Simulation summary

ωB97M(2) with measured sublimation enthalpies and rev-vdW-DF2's formation energy of the solid gives the reaction Ru(EtCp)2(g) + 1/3 Si3H8(g) → RuSi(s) + 2 cyclo[C(CHCH3)CHCHCHCH](g) + 7/3 H2(g) (remark: the same calculation in ωB97M-V missed its lab check) a heat of reaction at 298 K (ΔH) of 1.75 eV.